DFT results

platinum silicide (011) (Pnma) grown on palladium monosilicide (011) (Pnma) by r2SCAN+rVV10 => work of interfacial separation 2.90 J m⁻², shortest film–substrate distance 2.43 Å, contact potential 0.167 eV
film of calcium on a-HfSiO4 by DFT (r2SCAN) (remark: a learned potential made the glass; this method failed a lab check: effective work function on HfO₂) => EWF 3.63 eV
LaRh2(111) (Fd-3m)/indium tantalate (010) (P2/c) by r2SCAN+rVV10 with HSE06 band edges (remark: this method failed a lab check: a barrier's change between two metals on one substrate) => Schottky barrier height for electrons 1.52 eV, Schottky barrier height for holes 3.83 eV
zirconium(0001) (P63/mmc) grown on strontium hydride chloride (001) (P4/nmm) by r2SCAN+rVV10 => shortest film–substrate distance 2.64 Å, potential step due to the interface dipole 1.19 eV
zirconium dodecaboride (110) (Fm-3m) grown on gadolinium orthogallate (100) (Pnma) by r2SCAN+rVV10 => shortest film–substrate distance 1.45 Å, potential step due to the interface dipole 0.859 eV
KErTe2(10-14) (R-3m) grown on cadmium selenide (110) (F-43m) by r2SCAN+rVV10 => work of interfacial separation 0.600 J m⁻², shortest film–substrate distance 2.85 Å, potential step due to the interface dipole -0.648 eV
sodium(110) (Im-3m) grown on tantalum triselenide (10-1) (P21/m) by r2SCAN+rVV10 => work of interfacial separation 1.14 J m⁻², shortest film–substrate distance 2.79 Å, contact potential -2.36 eV
silver(111) (Fm-3m) grown on magnesium titanate (0001) (R-3) by r2SCAN+rVV10 (remark: this method failed a lab check: work of separation) => work of interfacial separation 0.826 J m⁻²
R-3m KBiS2(10-14) on Fm-3m NaI(110) by r2SCAN+rVV10 with HSE06 band edges => valence-band edge of KBiS2 above that of NaI 0.181 eV, conduction-band edge of KBiS2 above that of NaI -2.59 eV
Cu2CdSnTe4(103) (I-42m)/chromium nitride (100) (Fm-3m) heterojunction by r2SCAN+rVV10 with HSE06 band edges => valence-band edge of Cu2CdSnTe4 above that of CrN 0.702 eV, conduction-band edge of Cu2CdSnTe4 above that of CrN -0.404 eV
sodium(110) (Im-3m) grown on bismuth indate (010) (Pna21) by r2SCAN+rVV10 => shortest film–substrate distance 2.25 Å, potential step due to the interface dipole -1.07 eV
yttrium borate (100) (Cmcm)/magnesium hydride (110) (P42/mnm) heterojunction by r2SCAN+rVV10 with HSE06 band edges => valence-band edge of YBO3 above that of MgH2 -1.93 eV, conduction-band edge of YBO3 above that of MgH2 0.308 eV